Calculated properties

compound; space group; case; method; remark; result
HCOO adsorbed on Ru(0001) precovered with 1.3 cod per nm²; -; 1.59 nm² cell, cod: 1,5-cyclooctadiene; rev-vdW-DF2; -; "minimum bond length from adsorbed-species oxygen to surface ruthenium 2.13 Å; length of the longest O-C bond within the adsorbed species 1.27 Å; r(C–H) within the adsorbate 1.11 Å"
cubic strontium titanate; -; Arᵢ; r2SCAN with HSE06 band edges; "the carriers may be the host's own; a lower state may be missing; the guest may have taken a host atom's site"; lowest stable charge state q 0.00 e
reaction NiCp(NO)* → Ni(Cp)* + NO* on Si-terminated NiSi2(111) precovered with 5.2 I per nm²; -; simulation cell of 1.15 nm² in the surface plane; harmonic transition-state theory on r2SCAN+rVV10//rev-vdW-DF2; "the same calculation in rev-vdW-DF2 missed its lab check on clean surfaces' barriers; an adsorbed state may be short-lived; may be too fast, as any rise to the separated fragments isn't counted"; "log10(k_f/s⁻¹) at 200 °C 8.4; log10(k_f/s⁻¹) at 300 °C 9.3; log10(k_f/s⁻¹) at 400 °C 9.9"
gaseous Se(NH2)(NEt2); -; name: amido(diethylamido)selenium; binary-encounter-Bethe (BEB) theory on Hartree-Fock orbitals with an ωB97M-V threshold; this method missed its lab check; maximum of the total ionization cross section σ_ion(E) for electron collisions 19.2 Å²
one Co atom coadsorbed with 0.25 monolayer of C on Rh(111); -; -; RPBE; "not checked against measurements; the added element's arrangement is assumed"; E_d (hopping, easiest direction) 1.455 eV
OH-capped 4H-SiC(0001), one OH per top-layer Si atom; -; reaction O-H* + WF6 → O-WF5* + HF (first ligand exchange), 0.98 nm² slab cell; transition-state theory on rev-vdW-DF2//r2SCAN+rVV10; "r2SCAN+rVV10 missed its lab check on barriers; a lower path may exist; on the hexagonally stacked one of this polytype's two terraces"; "log10 k (s⁻¹) for barrier crossing from the adsorbed state, 300 °C 2.8; log10 k (s⁻¹) for barrier crossing from the adsorbed state, 400 °C 3.9"
Ni₂Al₃; P3̄m1; Heᵢ diffusion, at the highest saddle for in-plane diffusion in (001), He coordinated by 2 Al and 2 Ni, host Al displaced off lattice sites; r2SCAN meta-GGA; rough, from a coarse k-mesh; relaxation volume ΔV_rel 9.5 Å3
AlH(CH3)2 adsorbed on Al-terminated RuAl(100) precovered with 2.5 acac per nm²; -; 1.61 nm² cell, acac: acetylacetonate; rev-vdW-DF2; -; "adsorbate net charge from Bader charge analysis -0.36 e; ΔWF on adsorption -0.28 eV; harmonic ν_max of the adsorbate 3010 1/cm"
SiH₃CH₃(a) → SiH₂CH₃(a) + H(a) on Si-terminated t-MoSi₂(112) predosed to a coverage of 6.5 Br atoms/nm²; -; simulation cell of 1.24 nm² in the surface plane; rev-vdW-DF2; "this method missed its lab check on clean surfaces' barriers; the layer has a lower arrangement that the search missed; the surface itself rearranges; the layer rearranges into a higher form than its reference, and a lower one may exist; it binds differently on the clean surface"; transition-state energy relative to that on the clean surface, both referenced to the gas phase 0.84 eV
reaction Ir(C2H4)2(Cp)* → Ir(C2H4)2* + (Cp)* on Ir(111) precovered with 1.2 (Cp) per nm²; -; simulation cell of 1.61 nm² in the surface plane; RPBE//rev-vdW-DF2; "DFT didn't follow the whole path; the reactant is unbound in this method, so this means little"; transition-state energy relative to the adsorbed reactant 1.63 eV
O vacancy with one H inside, in amorphous InSiO (cation ratio In:Si = 14:1); -; E_F at the conduction band edge, referenced to half the total energies of O₂ and H₂; HISS; "a learned potential made the glass; not checked against measurements"; site-to-site standard deviation of the formation energy in charge state +1 0.52 eV
CoCp2 adsorbed on Si(100)-(2×1), with one F on each dimer atom; -; molecular adsorption, coverage 0.85 nm⁻²; RPBE-D3//r2SCAN+rVV10; "not checked against measurements; the gap nearly closes, so it's sensitive to the cell and method"; adsorption energy, negative when adsorption is favourable -1.09 eV
amorphous In-Ga-Zn-O (In:Ga:Zn = 2:3:1); -; "Ga atom (neighbours O at 1.85, 1.86 and 1.87 Å; H at 1.62 Å; nearest metal Ga at 3.05 Å; 1.62 Å from the defect) at an O vacancy holding one H (charge +1; as H on metal; the missing O was bonded to 2 In and 2 Ga; nearest metals Ga at 1.9 Å, Ga at 2.2 Å, In at 2.4 Å, In at 2.4 Å and Zn at 3.5 Å)"; LAK ΔSCF on r2SCAN geometries; "not checked against measurements; a learned potential made the glass; without the cell's charged background, about 0.2 eV higher per unit of positive charge"; ΔE_B(Ga 2p) with respect to the pristine-film Ga average 0.66 eV
indium gallium oxide (amorphous, 3 In per 1 Ga); -; O atom (bonded to 1 In and 2 Ga at 1.82 to 2.14 Å), melt-quench model no. 5, without defects; r2SCAN meta-GGA; "such values missed their lab check; a learned potential made the glass"; "C_Q(¹⁷O) 5.68 MHz; η_Q 0.43"
luzonite Ga₀.₇₅Al₀.₂₅As; P4̄3m; W_Al, alloy with ordered site occupancies, growth conditions best suited to forming the defect, μ_W − μ_W(elemental) = 0 eV, μ_Al − μ_Al(elemental) = -1.09 eV; r2SCAN with HSE06 band edges; "not converged with the cell's size; not checked against measurements"; defect formation energy of the +2 charge state for E_F at the valence band edge 2.06 eV
cubic boron arsenide; -; Ni_B, q = +1, defect density 1×10²⁰ cm⁻³, without phonon-carrier scattering; PBEsol (partly with r2SCAN force constants) + T-matrix and Boltzmann transport; "the same calculation in r2SCAN missed its lab check on dopants that give free carriers; rough, as its electronic state depends on the k-points; the force constants are rough; sensitive to a small gap between the defect's levels"; "κ_lat at 300 K with the defects modeled as pure mass disorder 303 W/m·K; κ_L (300 K, defect IFC perturbation only) 97.6 W/m·K"
reaction Al(CH3)* → Al* + CH3* on Al/Rh-terminated RhAl(110) precovered with 5.9 P per nm²; -; simulation cell of 1.01 nm² in the surface plane; RPBE//rev-vdW-DF2; "the surface itself rearranges; the barrier may be too low, as DFT didn't follow the whole path"; "transition-state energy relative to the adsorbed reactant 1.51 eV; transition-state energy relative to the separately adsorbed products 1.37 eV; transition-state energy relative to that on the clean surface, both referenced to the gas phase -0.12 eV"
bare GaN(10-10); -; ordered monolayer of the phosphonic acid C18H39O3P (R-PO(OH)2 → RPO3H* + H*, R = octadecyl, H* on a surface anion); BEEF-vdW on rev-vdW-DF2 geometries; "not checked against measurements; a small difference, which magnifies errors; at one density or more, protons moved, so the layer isn't quite the equation's product"; "ΔE per added molecule (2.43 → 3.04 molecules/nm², ΔE < 0 favorable) -5.7 eV; ΔE per added molecule (3.04 → 4.06 molecules/nm², ΔE < 0 favorable) -1.9 eV"
H_i in a-In-Si-Zn-O (In:Si:Zn = 3:1:2); -; 145-atom supercell, sample 3; HSE06 (relaxed in HSE06); "a learned potential made the glass; not checked against measurements; the RPA puts such levels lower in energy"; "charge transition level ε(+1/-1) below the CBM using the lowest-energy site of each charge state (-1 state restricted to the hydride) -0.52 eV; energy of the conduction band minimum relative to the (+1/-1) transition level, between each charge state's most favourable site -0.26 eV"
indium gallium oxide (amorphous, 2 In per 1 Ga); -; "O atom (bonded to 4 In; 3.34 Å from the defect) at interstitial H (charge +1; as a hydroxyl; nearest metals In at 2.5 Å, Ga at 2.6 Å, In at 2.6 Å, Ga at 2.8 Å and In at 2.8 Å)"; LAK on r2SCAN geometries; "such values missed their lab check; a learned potential made the glass"; C_Q(¹⁷O) 2.53 MHz
O(ads) on Mo(321) precovered with acac (C5H7O2) at 1.8 ligands/nm²; -; 1.67 nm² cell, acac: acetylacetonate; RPBE//rev-vdW-DF2; "the same calculation in rev-vdW-DF2 missed its lab check on clean surfaces; the layer has a lower arrangement that the search missed"; formation energy referenced to gas-phase H₂O and H₂ -1.54 eV
intermediate of the gas-phase ligand exchange Cu(dmap)2 + SiH3N(CH3)2 → Cu(N(CH3)2)(dmap) + SiH3OCH(CH2N(CH3)2)(CH3); -; "doublet, with both the old and the new bonds; dmap: 1-dimethylamino-2-propoxide"; ωB97X-D3(BJ); -; "entropy minus the summed entropies of the isolated reactants, all at 1 bar and 298 K -208.0 J/(mol K); net charge of the first reactant fragment from Hirshfeld population analysis 0.15 e; net spin population on the first reactant fragment 0.92"
adsorbate-free wurtzite-type ZnO(101̄0); -; etch step NF3(g) → F (on 1 Zn) + F (on 2 Zn) + NF (on 1 O), with the surface's Zn-O formed, and Zn-O parted (NF3 breaking its N-F bond), periodic slab with a lateral area of 1.34 nm²; r2SCAN+rVV10; -; "ΔZPE‡ (relative to the adsorbed state) -0.05 eV; ΔZPE (separated reactants → TS) -0.01 eV; vibrational zero-point correction to ΔE_ads of the unreacted molecule 0.03 eV; ΔZPE_rxn (separated reactants → product) -0.02 eV"
amorphous Ga-Zn oxide (Ga:Zn = 5:1); -; "Zn atom (bonded to 4 O; 3.74 Å from the defect) at an O vacancy holding one H (charge -1; as H on metal; the missing O was bonded to 3 Ga; nearest metals Ga at 1.6 Å, Ga at 1.7 Å, Ga at 2.1 Å, Ga at 3.2 Å and Ga at 3.6 Å)"; r2SCAN meta-GGA; "not checked against measurements; a learned potential made the glass; metals trap two of the electrons; without the cell's charged background, about 0.2 eV higher per unit of positive charge; with the core hole its sign may differ"; "Zn 1s XPS binding energy shift (initial-state approximation) referenced to the mean of all Zn sites in the defect-free film -0.14 eV; initial-state Zn 1s core-level binding energy shift relative to the same atom in the defect-free structure 0.10 eV"